Calculated properties

Ti₂Ru(103) (I4/mmm) was studied in r2SCAN meta-GGA, where its work function equals 4.55 eV.

A Sn-on-Bi substitution (SnBi) in Bi₂₈Mo₂O₄₇ (P1) was studied in r²SCAN, against HSE06's band edges, where its donor ionization energy ΔED from the conduction band edge equals 1.10 eV, its acceptor ionization energy equals 1.59 eV, its deepest defect level measured from the nearest band edge equals 1.10 eV, its defect PL peak position equals 0.44 eV and its classical capture barrier equals 0.04 eV.

Within HSE06 hybrid DFT, half-Heusler TiPdSn is found to have a computed minimum vertical gap between the valence and conduction bands of 1.64 eV and a computed SOC-corrected band gap of 0.71 eV.

Within RPBE, SrMg₂Pt(010) (Cmcm) (remark: on (010), next to Mg and Sr) is found to have a dissociative adsorption barrier of gas-phase H₂ (RPBE) of 0.62 eV, a RPBE energy of the H₂ dissociation transition state relative to the gas-phase molecule and clean surface of 0.62 eV and a final-state energy EFS for H₂ dissociation (adjacent fragments, RPBE) of -0.70 eV.

Sc₃Mg₂Os(0001) (P3̄m1) was studied in r2SCAN meta-GGA, where its surface energy per unit area equals 1.15 J m⁻².

Interstitial Cl in Mg2Si (Pnma) was studied in r2SCAN meta-GGA, where its excess volume of the cell with one added Cl atom over the pristine cell equals 26.7 Å3 and its ΔM_tot of the cell on adding one Cl atom equals 0.00 μ_B.

Within r2SCAN meta-GGA, the (0001) surface of AcPt3 (P63/mmc) is found to have an E_ads(H) from r2SCAN of -1.17 eV, an E_ads(S) from r2SCAN of -2.209 eV and a r²SCAN adsorption energy difference ΔE_H* − ΔE_S* of 1.04 eV.

TaRhSi(210) (Pnma) was studied in r²SCAN+rVV10, where its surface energy per unit area equals 2.79 J m⁻².